Calculated properties

triclinic In$_{2}$SiS$_{3}$ in No. 2, 2D form, 2-layer-thick film
functional: HSE06 hybrid DFT
theoretical minimum direct band gap: 2.583 eV
directionally averaged hole effective mass (harmonic mean): 1.035 m0